Calculated properties

[r2SCAN+rVV10] aminated m-HfO2(001) slab carrying bridge-bonded NH2 (3.8 nm⁻²) and bridge-bonded OH (3.8 nm⁻²), reaction MoOCl4 → MoOCl3* + Cl*, 1.06 nm² cell (remark: this method missed its lab check on barriers; the saddle may be that of another motion; the slab has a lower form): activation energy Ea referenced to the adsorbed state = 0.04 eV, TS energy relative to separated reactants = -1.29 eV
[optB88-vdW//r2SCAN+rVV10] TiN (100), bare, reaction C7H5O2* → C7H5O* + O* at a full inhibitor layer of benzoic acid (bound by PhCOOH → C7H5O2* + ½ H2; 5.6 per nm²), 1.78 nm² cell (remark: r2SCAN+rVV10 missed its lab check on layers' densities and losses): Ea = 2.66 eV